Calculated properties

zirconium platinum sulfide (ZrPt₃S₈) in P3̄m1, at the lattice parameters of Hf₃ZrS₈
functional: HSE06+D3(BJ)
calculated band gap Eg: 1.41 eV

BaTeF6 in Fm-3m
functional: r2SCAN+D3(BJ)
calculated band gap Eg: 4.80 eV